Computed values

[r2SCAN+rVV10] GaF3(01-12) at its sixfold site, reaction Ga* + 3 F* + 2 Hhfac(g) → Ga vacancy + GaF(hfac)2(g) + 2 HF(g) at a top Ga atom (originally bonded to 6 F), 2.01 nm² cell (remark: this method missed its lab check on which materials etch): overall reaction energy per atom removed = 3.59 eV
[RPBE//r2SCAN+rVV10] crystalline AlF3 [R-3c], etch reaction AlF3(s) + 2 CH3CN(g) → AlF3(CH3CN)2(g) (remark: only r2SCAN+rVV10 has a lab check's verdict): overall reaction energy per atom removed = 0.49 eV